DFT results

At the PBEsol level, RbVOBr2Cl2 [C2] (remark: doubtful) shows a relative permittivity ε_r (electronic contribution, averaged over directions) of 4.097 and an isotropically averaged refractive index n(λ → ∞) of 2.024.